Calculations on AgTe$_{3}$ (R$\bar{3}$m) (wavelength: 633, thickness: 10) with r2SCAN+rVV10 yield a colour coordinate b* of 0.0, a C*$_{ab}$ of 0.0, a solar-weighted absorptance of a planar surface of 15 %, a daylight transmittance at a film thickness of 10 nm of 20 %, a width of the hyperbolic energy window of 0.00 eV and a reflectance difference between polarizations at 633 nm of 4 points.